[r2SCAN] Cu in Fm-3m, free-standing 1.24 nm thick (111) film, 6 atomic layers, with 9 Cl atoms/nm² adsorbed in an ordered layer on the top face: Cl height above the topmost atom of the film = 2.04 Å, smallest Cl adatom–Cu nearest-neighbour separation = 2.38 Å